rev-vdW-DF2 predicts that trigonal WPtS₃Te (space group P3m1) has a formation energy of -0.4 eV per atom. MACE-MPA-0 (machine-learned potential) predicts that Nb2TiZr2N5 (space group R3m) has a formation energy of -1.4 eV per atom.